Computed values

RaNiCl6 [R-3m]
functional: r²SCANh
computed lowest direct bandgap: 0.951 eV

beryllium selenide (BeSe) [No. 194]
functional: evGW0@r²SCAN
computed lowest direct bandgap: 3.522 eV
lab value: BeSe (zincblende, F-43m): smallest direct gap = 5.5 eV (direct gap at zone centre)

Hf2ZrSe4Te2 [No. 8]
functional: r²SCAN+D3(BJ)
remark: doubtful: the gap is so narrow that the bands may be crossed or inverted
computed lowest direct bandgap: 0.336 eV

Cu2ZnSiSe4 [Pmn21], -1% biaxial strain in the (010) plane
functional: hybrid DFT (HSE06)
computed lowest direct bandgap: 1.783 eV
E_strain: 1.734 meV per atom
avg. in-plane stress (+ = tension): -1.284 GPa
lab value: unstrained Cu2ZnSiSe4 (wurtz-stannite, Pmn21): smallest direct gap = 2.35 eV (300 K)